Sr2Cu2MgO2Se2 (space group I4/mmm) by r2SCAN+D3(BJ)-ATM => static dielectric constant 14.4
Ga₂V₂Y (space group I4/mmm, no. 139), at p = 5 GPa by AM05 => calculated band gap 0.00 eV
BNb₂P (space group P6₃/mmc, no. 194) by HSE => formation energy -1.01 eV per atom
CsSbZn (space group P-6m2, no. 187) by HSE (remark: without LO-TO splitting) => highest zone-center phonon 197 cm⁻¹